Nb3Co4B7 in Cmcm, no. 63
functional: r2SCAN
E_form: -0.57 eV atom⁻¹

Mg7Cd8SnSe8S8 in Cm
functional: HSEsol
atomic volume: 25.6 Å3/atom